Simulation summary

Crystal & System & Method & Remark & Contact hyperfine parameter for O-17 [MHz] & Smallest-magnitude ¹⁷O A-tensor principal component [MHz] & ¹⁷O hyperfine tensor eigenvalue of second-largest magnitude [MHz] & Principal value of A(¹⁷O) with the largest magnitude [MHz] \\
\hline
low-density non-crystalline InGaZnO4 (mass density 4.75 g/cm³) & O atom (neighbours Ga at 1.86 Å (which has 4 O), Zn at 1.96 Å (4 O), In at 2.10 Å (4 O); 3.12 Å from the defect) at an O vacancy (charge +1; the missing O was bonded to 2 In and 1 Ga; nearest metals Ga at 1.9 Å, In at 2.0 Å, In at 2.5 Å, Ga at 3.3 Å and In at 3.7 Å) & HSE06 on r2SCAN geometries & not checked against measurements; a learned potential made the glass; this form is never the stable one in HSE06 & -47.5 & -36.3 & -36.7 & -69.6 \\